Simulation summary

formula, space group, case, method, electronic DOS in a window of about ±0.4 eV centered on the Fermi energy [states/eV per atom]
ordered In0.6Al0.4As, "C2/m, No. 12", -, HSE06, 0.395
RuMo3C2N2, "P-3m1, No. 164", "tin-on-molybdenum substitution (Sn_{Mo}) (next to 3 C and 3 N), substitution level 1/12", PBEsol, 0.584